Simulation summary

r2SCAN gives Rh at the Σ3 (111)[1-10] symmetric tilt grain boundary in bcc Mo (one solute atom per 0.69 nm²) (remark: only its sign was checked against measurements) a Rice-Wang ΔW_sep per solute, most favorable free-surface site on either side of the fracture (< 0 embrittling) of 0.14 eV and a segregation-induced change in ideal work of fracture per unit area, solute at its most stable site on either fracture surface of 0.03 J/m^2.
PBEsol predicts that nickel at a Σ = 17 (410)[001] symmetrical tilt boundary in an fcc copper bicrystal (solute coverage of one atom per 0.79 nm²) (remark: only its sign in r2SCAN was checked against measurements) has a Rice-Wang ΔW_sep per solute, most favorable free-surface site on either side of the fracture (< 0 embrittling) of 0.00 eV.